Calculations on the lanthanum lead phosphide La₅Pb₃P in P6₃/mcm, #193 (r2SCAN lattice parameters and atomic positions) with DFT (r2SCAN) (remark: its Fermi surface is small, so slight doping could change this greatly) yield a vF (Fermi-surface average) of 2.02 ×10⁵ m/s.
With r²SCAN+SOC, we obtain for ZrIn2 in I41/amd (r2SCAN structure) a vF (Fermi-surface average) of 6.02 ×10⁵ m/s.
With r²SCAN+SOC, we obtain for Ni2AuSn4 in R-3m (r2SCAN structure) a vF (Fermi-surface average) of 8.73 ×10⁵ m/s.
Calculations on RbTe6 in C2/c (r2SCAN structure, axes b < a < c) with LAK (remark: without dispersion, so weakly bound layers or chains may lie too far apart) yield a vF (Fermi-surface average) of 13.8 ×10⁵ m/s.
With hybrid DFT (HSE06), we obtain for Sr2Rh in Fm-3m (r2SCAN structure) (remark: the lattice has imaginary phonons at 295 K in one or more functionals) a vF (Fermi-surface average) of 4.44 ×10⁵ m/s.
With DFT (PBEsol), we obtain for the hafnium phosphide Hf₃P₂ in Pnma, #62 (r2SCAN-relaxed structure, b < c < a) a vF (Fermi-surface average) of 3.26 ×10⁵ m/s.
Calculations on zirconium silicon telluride in P4/nmm, #129 (r2SCAN lattice parameters and atomic positions) with DFT (r2SCAN) (remark: without dispersion, so weakly bound layers or chains may lie too far apart) yield a vF (Fermi-surface average) of 7.25 ×10⁵ m/s.
With hybrid DFT (HSE06), we obtain for intermetallic ZrCu₂Zn in Fm3̄m, #225 (r2SCAN lattice parameters and atomic positions) a vF (Fermi-surface average) of 6.96 ×10⁵ m/s.
Calculations on intermetallic Pd₂In in Pnma, #62 (relaxed using the r2SCAN functional, b the shortest axis and c the longest) with r²SCAN+SOC yield a vF (Fermi-surface average) of 7.11 ×10⁵ m/s.
Calculations on Zr5AgPb3 in P63/mcm (r2SCAN structure) with DFT (r2SCAN) yield a vF (Fermi-surface average) of 2.85 ×10⁵ m/s.
With LAK, we obtain for Pd2Sb in Cmc21 (r2SCAN structure, axes a < c < b) a vF (Fermi-surface average) of 5.59 ×10⁵ m/s.
With LAK, we obtain for intermetallic ScPtGa in Pnma, #62 (relaxed using the r2SCAN functional, b the shortest axis and c the longest) a vF (Fermi-surface average) of 6.15 ×10⁵ m/s.
Calculations on intermetallic SrNiSn₃ in I4mm, #107 (r2SCAN lattice parameters and atomic positions) with DFT (PBEsol) yield a vF (Fermi-surface average) of 7.04 ×10⁵ m/s.
With r²SCAN+SOC, we obtain for the hafnium nickel silicide HfNiSi in Pnma, #62 (relaxed using the r2SCAN functional, b the shortest axis and c the longest) a vF (Fermi-surface average) of 2.73 ×10⁵ m/s.
With LAK, we obtain for intermetallic ScAuAl in P6̄2c, #190 (r2SCAN lattice parameters and atomic positions) a vF (Fermi-surface average) of 4.64 ×10⁵ m/s.
Calculations on the barium zinc silicide BaZn₂Si₂ in I4/mmm, #139 (r2SCAN lattice parameters and atomic positions) with r²SCAN+SOC yield a vF (Fermi-surface average) of 8.74 ×10⁵ m/s.
Calculations on CrB-type HfAl (after r2SCAN structural relaxation, unit cell with a < c < b) with DFT (PBEsol) yield a vF (Fermi-surface average) of 5.50 ×10⁵ m/s.
Calculations on the scandium nickel germanide ScNiGe in Pnma, #62 (relaxed using the r2SCAN functional, b the shortest axis and c the longest) with DFT (PBEsol) yield a vF (Fermi-surface average) of 4.02 ×10⁵ m/s.
With LAK, we obtain for Ca5Hg3 in I4/mcm (r2SCAN structure) a vF (Fermi-surface average) of 4.12 ×10⁵ m/s.
With DFT (r2SCAN), we obtain for SrPdTl2 in Cmcm (r2SCAN structure, axes a < c < b) a vF (Fermi-surface average) of 6.65 ×10⁵ m/s.
Calculations on intermetallic La₂Ni₃ in Cmce, #64 (after r2SCAN structural relaxation, unit cell with a < c < b) with hybrid DFT (HSE06) yield a vF (Fermi-surface average) of 3.59 ×10⁵ m/s.
Calculations on B2 CaCd in Pm3̄m, #221 (r2SCAN lattice parameters and atomic positions) with DFT (PBEsol) yield a vF (Fermi-surface average) of 8.17 ×10⁵ m/s.
With DFT (PBEsol), we obtain for intermetallic CaGa₂ in P6₃/mmc, #194 (r2SCAN lattice parameters and atomic positions) a vF (Fermi-surface average) of 6.15 ×10⁵ m/s.
Calculations on intermetallic ScPdZn in Cmcm, #63 (after r2SCAN structural relaxation, unit cell with a < c < b) with DFT (PBEsol) yield a vF (Fermi-surface average) of 5.57 ×10⁵ m/s.
With LAK, we obtain for the barium magnesium silicide Ba₂Mg₃Si₄ in C2/m, #12 (relaxed using the r2SCAN functional, b the shortest axis and c the longest) a vF (Fermi-surface average) of 3.76 ×10⁵ m/s.
Calculations on the hafnium cobalt phosphide Hf₂CoP in P2₁/m, #11 (relaxed using the r2SCAN functional, b the shortest axis and c the longest) with r²SCAN+SOC yield a vF (Fermi-surface average) of 3.71 ×10⁵ m/s.
Calculations on intermetallic PdSn₃ in Cmce, #64 (r2SCAN-relaxed structure, b < c < a) with hybrid DFT (HSE06) yield a vF (Fermi-surface average) of 8.27 ×10⁵ m/s.
With hybrid DFT (HSE06), we obtain for BaIr2In9 in P6/mmm (r2SCAN structure) a vF (Fermi-surface average) of 8.00 ×10⁵ m/s.
Calculations on MgNi3B2 in P6422 (r2SCAN structure) with DFT (r2SCAN) yield a vF (Fermi-surface average) of 2.72 ×10⁵ m/s.
With DFT (PBEsol), we obtain for L12 HfRh₃ (r2SCAN lattice parameters and atomic positions) a vF (Fermi-surface average) of 5.27 ×10⁵ m/s.
Calculations on CuAl2-type Zr₂Ni (r2SCAN lattice parameters and atomic positions) with r²SCAN+SOC yield a vF (Fermi-surface average) of 2.81 ×10⁵ m/s.
With DFT (PBEsol), we obtain for alpha-zirconium monosilicide in Pnma, #62 (r2SCAN-relaxed structure, b < c < a) a vF (Fermi-surface average) of 4.82 ×10⁵ m/s.